{"formula": "orthorhombic HfKBr2Cl", "sg": "No. 63", "xc": "MACE-MPA-0 (machine-learned potential)", "remark": "doubtful: the cell and its end members may not have kept one structure", "mixing enthalpy with respect to P63/mmc KHfCl3 and P63/mmc KHfBr3 [meV atom⁻¹]": -13.71}